First-principles data

formula & space group & system & functional & remark & Fermi contact term for ⁶⁹Ga [MHz] & ⁶⁹Ga anisotropic hyperfine parameter b (A∥ = a + 2b) [MHz] \\
\hline
wurtzite GaN & - & complex formed by B at the Ga position and Al at the Ga position (BGa–AlGa), charge +1, spin 1/2, about Cs symmetry, nucleus: Ga with 4 N at 1.93 to 2.05 Å, 5.23 Å from the atom with the most spin, mean of 2 alike & HSE06 & the isotropic part lacks core polarization & -6.88 & 0.96 \\
beta-Ga2O3 & C2/m & Ca on Ga's site next to Cl on O's site, charge +2, spin 1, on the Ga site with 4 O at a mean 1.84 Å and the O site with 3 Ga at a mean 1.91 Å, about C1 symmetry, nucleus: Ga with 6 O at 1.88 to 2.07 Å, 3.89 Å from the atom with the most spin & HSE06 & the isotropic part lacks core polarization & -50.4 & -1.08 \\